According to GGA-PBE, rhombohedral Bi₂Ag₄Ca (R3̄m, no. 166) has a lattice constant a of 4.860 Å, a lattice constant c of 24.47 Å, a density of 8.855 g/cm³, a mean distance to the nearest neighbour of 2.990 Å and a shortest distance between two atoms of 2.938 Å.